First-principles data

rev-vdW-DF2 with HSE06 band edges run on rutile O2Ti, substitutional hafnium on the titanium site (Hf_Ti), chemical potentials referenced to the elemental phases (remark: not checked against measurements) finished: defect formation energy with E_F halfway between the VBM and CBM = -0.82 eV, most stable charge state with the Fermi level at midgap = 0.00 e
r2SCAN with HSE06 band edges run on zinc-blende GeSi (space group F-43m), substitutional zinc on the germanium site (Zn_Ge), chemical potentials referenced to the elemental phases (remark: not checked against measurements) finished: defect formation energy with E_F halfway between the VBM and CBM = 1.51 eV, most stable charge state with the Fermi level at midgap = -2 e
r2SCAN+rVV10 with HSE06 band edges run on 1T-HfS2 (space group P-3m1), aluminum at an interstitial site (Al_i), chemical potentials referenced to the elemental phases (remark: a lower state may be missing; not checked against measurements) finished: defect formation energy with E_F halfway between the VBM and CBM = -1.31 eV, most stable charge state with the Fermi level at midgap = 3 e
rev-vdW-DF2 with HSE06 band edges run on diamond cubic Si, substitutional hafnium (Hf_Si), chemical potentials referenced to the elemental phases (remark: not checked against measurements) finished: defect formation energy with E_F halfway between the VBM and CBM = 2.28 eV, most stable charge state with the Fermi level at midgap = 0.00 e
rev-vdW-DF2 with HSE06 band edges run on α-N4Si3 (space group P31c), substitutional lead on the silicon site (Pb_Si), 6c Wyckoff site, 4 N neighbors at an average of 1.74 Å, chemical potentials referenced to the elemental phases (Δμ_i = 0) (remark: not converged with the cell's size; not checked against measurements) finished: defect formation energy with E_F halfway between the VBM and CBM = 7.04 eV, most stable charge state with the Fermi level at midgap = -2 e
HSE06 run on monoclinic ZrO2 (space group P21/c), Nb on Zr's site, with the pure elements as reservoirs (remark: a hybrid suits this metal reservoir poorly; not checked against measurements) finished: defect formation energy with E_F halfway between the VBM and CBM = 2.00 eV, most stable charge state with the Fermi level at midgap = 1 e, energy of formation for net charge +1 with the electron chemical potential at the VBM = -0.63 eV, energy of formation for net charge 0 with the electron chemical potential at the VBM = 3.22 eV, energy of formation for net charge -1 with the electron chemical potential at the VBM = 7.70 eV
HSE06 run on alpha-GeTe (space group R3m), C on Te's site, with the pure elements as reservoirs (remark: not checked against measurements) finished: defect formation energy with E_F halfway between the VBM and CBM = 3.09 eV, most stable charge state with the Fermi level at midgap = -2 e, energy of formation for net charge -2 with the electron chemical potential at the VBM = 3.81 eV
HSE06 run on tetragonal BaO3Ti (space group P4mm), substitutional tantalum on the barium site (Ta_Ba), chemical potentials referenced to the elemental phases (remark: the perfect host is probably unstable at 0 K; a hybrid suits this metal reservoir poorly; not checked against measurements) finished: defect formation energy with E_F halfway between the VBM and CBM = -0.20 eV, most stable charge state with the Fermi level at midgap = 3 e, energy of formation for net charge +3 with the electron chemical potential at the VBM = -5.25 eV, energy of formation for net charge +2 with the electron chemical potential at the VBM = -2.19 eV